ErHBr2 (space group #194)
functional: r2SCAN+D3(BJ)
D(E) averaged from about 0.2 eV below to about 0.2 eV above EF: 1.365 states/eV per atom
near-EF spin polarization: -97.71 %
max. atomic spin moment ms: 2.902 μ_B

yttrium gallium hydride (YGaH6) (space group #166), +1% biaxial strain in the (0001) plane
functional: HISS
D(E) averaged from about 0.2 eV below to about 0.2 eV above EF: 0.025 states/eV per atom
E_strained − E_unstrained: 0.986 meV/atom
average of the two in-plane principal stresses (tension taken as positive): 1.802 GPa

L1₁-ordered CuPt, at 3 GPa
functional: LDA
D(E) averaged from about 0.2 eV below to about 0.2 eV above EF: 0.401 states/eV per atom
mean Fermi speed: 7.744 10⁵ m/s

C15 V2Ta (space group #227), -1% uniaxial strain along [110]
functional: PBEsol
D(E) averaged from about 0.2 eV below to about 0.2 eV above EF: 1.474 states/eV per atom
E_strained − E_unstrained: 0.335 meV/atom
uniaxial stress (+ tensile, − compressive): -0.997 GPa

calcium palladium gallium silicide (CaPdGa2Si) (space group #107)
functional: r2SCAN
D(E) averaged from about 0.2 eV below to about 0.2 eV above EF: 0.323 states/eV per atom

intermetallic Zr3Nb3Ir2 (space group #155)
functional: PBEsol
remark: doubtful: the average over energy may be far from the value at the Fermi level itself, and can even change the other way
D(E) averaged from about 0.2 eV below to about 0.2 eV above EF: 0.794 states/eV per atom

WTaCN (space group #31)
functional: optB88-vdW
D(E) averaged from about 0.2 eV below to about 0.2 eV above EF: 0.279 states/eV per atom

Mn3HgSTe3 (space group #38)
functional: vdW-DF2
remark: not the ground state
D(E) averaged from about 0.2 eV below to about 0.2 eV above EF: 0.371 states/eV per atom
near-EF spin polarization: -11.51 %
max. atomic spin moment ms: 4.226 μ_B

Mg3Pd2PtGa3 (space group P-62m)
functional: r2SCAN
D(E) averaged from about 0.2 eV below to about 0.2 eV above EF: 0.381 states/eV per atom

Ta3HfC2As2 (space group #156)
functional: PBEsol
D(E) averaged from about 0.2 eV below to about 0.2 eV above EF: 0.238 states/eV per atom
GH: 141.5 GPa
polycrystalline Young's modulus (Hill): 350.7 GPa
C11: 368.9 GPa
C12: 118.7 GPa
C13: 164.8 GPa

intermetallic Ti2PdAgAl2 (space group #187)
functional: PBEsol
D(E) averaged from about 0.2 eV below to about 0.2 eV above EF: 0.822 states/eV per atom
GH: 54.33 GPa
polycrystalline Young's modulus (Hill): 143.9 GPa
C11: 251.7 GPa
C12: 103.4 GPa
C13: 85.19 GPa

hafnium zirconium ruthenium antimonide (HfZrRu2Sb2) (space group #115)
functional: HSEsol
D(E) averaged from about 0.2 eV below to about 0.2 eV above EF: 0.997 states/eV per atom
GH: 44.39 GPa
polycrystalline Young's modulus (Hill): 122.2 GPa
C11: 211.4 GPa
C12: 167.0 GPa
C13: 118.9 GPa

intermetallic Cu3Zn (space group #123)
functional: PBEsol
D(E) averaged from about 0.2 eV below to about 0.2 eV above EF: 0.294 states/eV per atom
mean Fermi speed: 9.626 10⁵ m/s
orientationally averaged unscreened plasma frequency: 8.765 eV
in-plane Drude plasma frequency: 8.774 eV
intraband plasma frequency ωp (E ∥ c): 8.747 eV
direction-averaged resistivity scaling figure of merit (ρ0λ): 7.094 10⁻¹⁶ Ω m²

barium iridium platinum oxide (Ba2IrPtO6) (space group #225)
functional: r2SCAN
remark: not the ground state; doubtful
D(E) averaged from about 0.2 eV below to about 0.2 eV above EF: 0.583 states/eV per atom

intermetallic LaMgAg2In2 (space group #164)
functional: HSE06
D(E) averaged from about 0.2 eV below to about 0.2 eV above EF: 0.530 states/eV per atom
GH: 23.13 GPa
polycrystalline Young's modulus (Hill): 61.49 GPa
C11: 105.6 GPa
C12: 44.50 GPa
C13: 47.53 GPa

Ir2LaB2N (space group #139)
functional: LDA
D(E) averaged from about 0.2 eV below to about 0.2 eV above EF: 0.189 states/eV per atom

Ag3B (space group P6322)
functional: SCAN
D(E) averaged from about 0.2 eV below to about 0.2 eV above EF: 0.139 states/eV per atom

lanthanum cadmium silicide (LaCdSi2) (space group #164)
functional: optPBE-vdW
D(E) averaged from about 0.2 eV below to about 0.2 eV above EF: 0.408 states/eV per atom

intermetallic SrLaZnIn (space group #216)
functional: r2SCAN+SOC
D(E) averaged from about 0.2 eV below to about 0.2 eV above EF: 0.544 states/eV per atom
mean Fermi speed: 3.703 10⁵ m/s

tantalum cobalt germanide (TaCoGe) (space group #129)
functional: r2SCAN-L
D(E) averaged from about 0.2 eV below to about 0.2 eV above EF: 0.407 states/eV per atom

Rh3AsP (space group I212121), +2.4% biaxial strain in the (100) plane, other dimensions held
functional: BEEF-vdW
D(E) averaged from about 0.2 eV below to about 0.2 eV above EF: 0.568 states/eV per atom
E_strained − E_unstrained: 20.58 meV/atom
average of the two in-plane principal stresses (tension taken as positive): 8.913 GPa

intermetallic VPd2Au (space group #123)
functional: rev-vdW-DF2
D(E) averaged from about 0.2 eV below to about 0.2 eV above EF: 0.877 states/eV per atom
mean Fermi speed: 4.147 10⁵ m/s
GH: 59.28 GPa
polycrystalline Young's modulus (Hill): 160.6 GPa
C11: 296.9 GPa
C12: 114.0 GPa

A15 AuTa3 (space group #223), +1% biaxial strain in the (001) plane, other dimensions held
functional: r2SCAN+SOC
D(E) averaged from about 0.2 eV below to about 0.2 eV above EF: 1.285 states/eV per atom
E_strained − E_unstrained: 5.638 meV/atom
average of the two in-plane principal stresses (tension taken as positive): 5.056 GPa

Sr2NbSnO6 (space group I4/m)
functional: r2SCAN
D(E) averaged from about 0.2 eV below to about 0.2 eV above EF: 0.284 states/eV per atom

intermetallic AuPbBi (space group #216), on the lattice of AuSnBi
functional: HSE06
D(E) averaged from about 0.2 eV below to about 0.2 eV above EF: 0.291 states/eV per atom
mean Fermi speed: 9.076 10⁵ m/s

intermetallic VNi6Bi (space group #123), -3% biaxial strain in the (001) plane
functional: LDA
D(E) averaged from about 0.2 eV below to about 0.2 eV above EF: 0.777 states/eV per atom
E_strained − E_unstrained: 19.58 meV/atom
average of the two in-plane principal stresses (tension taken as positive): -9.705 GPa

CoMn2Ni (space group P4/mmm), on the lattice of CoPt2Ni
functional: r2SCAN
D(E) averaged from about 0.2 eV below to about 0.2 eV above EF: 0.445 states/eV per atom
mean Fermi speed: 4.682 10⁵ m/s
near-EF spin polarization: -34.52 %
max. atomic spin moment ms: 3.865 μ_B

intermetallic Pt2Al (space group #225)
functional: r2SCAN
D(E) averaged from about 0.2 eV below to about 0.2 eV above EF: 0.306 states/eV per atom
mean Fermi speed: 10.04 10⁵ m/s
orientationally averaged unscreened plasma frequency: 7.733 eV
direction-averaged resistivity scaling figure of merit (ρ0λ): 9.624 10⁻¹⁶ Ω m²

intermetallic CaAuZn2 (space group #160)
functional: r2SCAN+SOC
D(E) averaged from about 0.2 eV below to about 0.2 eV above EF: 0.442 states/eV per atom
mean Fermi speed: 7.172 10⁵ m/s

manganese sulfide (MnS2) (space group #166)
functional: LDA (VWN)
D(E) averaged from about 0.2 eV below to about 0.2 eV above EF: 0.462 states/eV per atom
mean Fermi speed: 1.969 10⁵ m/s
near-EF spin polarization: -11.86 %
max. atomic spin moment ms: 2.763 μ_B
measured: MnS2 (pyrite, Pa-3): ordered moment = 5 μB (for Mn)

mercury tin selenide (HgSnSe) (space group #67), -2% biaxial strain in the (001) plane
functional: HISS+SOC
D(E) averaged from about 0.2 eV below to about 0.2 eV above EF: 0.109 states/eV per atom

In2NAs (space group #156), -1.5% biaxial strain in the (10-10) plane
functional: HSE06
D(E) averaged from about 0.2 eV below to about 0.2 eV above EF: 0.107 states/eV per atom